Simulation summary

According to DFT-r2SCAN, a Bi3TaO8(100) slab in P-1 has an E_surf of 0.64 J/m2.
At the DFT-r2SCAN level, Li5Cd4Al2VS12 in C2 shows a formation energy from the elements of -1.17 eV atom⁻¹.
According to r2SCAN+U, Au5VO4 in P2/c (non-spin-polarized) has a formation energy from the elements of -0.81 eV atom⁻¹.
At the DFT-r2SCAN level, RaRuO3 in Pm-3m shows a G-modulus of 96 GPa and a modulus of elasticity in tension of 241 GPa.
At the HSE06 under pressure (with r2SCAN's cells and pressures) level, Cu3AsO4 in I-42m shows a dE_g/d ln V of the lowest direct gap (HSE06) of 0.35 eV.
At the DFT-r2SCAN level, TbIrH3 in Cmcm shows a formation energy from the elements of -0.73 eV atom⁻¹.
According to r2SCAN+rVV10, In2Se2S in Cc has an average volume per atom of 28.1 Å³/atom.
At the r2SCAN+DMFT at 600 K with a fixed double counting, paramagnetic level, FePd2Cu in P4/mmm (double counting: fixed, kelvin: 600) shows a band gap of the paramagnetic state from DMFT of 0.0 eV, a max. long-lived local moment m_z (DMFT, PM phase) of 2.94 μB and a largest unscreened (instantaneous) local moment along one axis within DMFT of 3.05 μB.